Y3Ge5(010)/CaCd2P2(0001) stack by r2SCAN+rVV10 with HSE06 band edges (remark: this method failed a lab check: a barrier's change between two metals on one substrate) -> n-type Schottky barrier 0.774 eV, p-type Schottky barrier 0.845 eV
CaAs2P [P-1] by DFT-r2SCAN -> modulus of elasticity in shear 27 GPa, Young's modulus 68 GPa